Calculated properties

With PET-OMat-S (machine-learned potential), we obtain for Co2Pt4AuNi [P4mm] a volume per atom of 14.3 Å3/atom.